compound & symmetry & theory & K0 [GPa] \\
\hline
trigonal Ti₂SnPb₃O₉ & #164 & SevenNet-l3i5 (machine-learned potential) & 121 \\
orthorhombic Ni₂Co₄Hf₃Si₆ & #22 & SevenNet-0 (machine-learned potential) & 175 \\